formula & symmetry & system & theory & remark & result \\
\hline
ScSrBaSbO₆ & R3, no. 146 & at the lattice parameters of BaSrScBiO₆ & LAK & - & computed lowest direct band-gap energy E_dir 3.949 eV \\
N & R-3c & - & DFT-LDA & - & average volume per atom 15 Å3/atom \\
TlCrIO6 & C2 & spins up-up-down & Hartree-Fock & doubtful & computed band gap 8.3 eV \\
Co5Pd4Ni & P3m1 & - & DFT (PBEsol) & - & maximum spin magnetic moment on a single atom 1.912 μB \\
WSe3 & P4/mbm & - & DFT (PBEsol) & - & computed band gap 0.2 eV \\
Ca2AgCuS2F2 & P-4m2 & on the lattice of Sr2AgCuS2F2 & HSE06 hybrid DFT & - & computed band gap 2.1 eV \\
TiRuBi₂O₆ & R-3m, no. 166 & at 1.5 GPa & HSEsol & - & computed lowest direct band-gap energy E_dir 0.634 eV \\
LiCu2TaSeS3 & Ima2 & - & HSE06 hybrid DFT & - & computed band gap 2.7 eV \\